| formula | symmetry | system | method | remark | hole conductivity effective mass (directional harmonic mean) [m0] |
|---|---|---|---|---|---|
| Cu₂InGaO₄ | Pmma | - | PBE | doubtful | 2.986 |
| SnF₂Br₂ | Cmmm | +2.4% biaxial strain parallel to (010) | GLLB-SC | doubtful | 4.169 |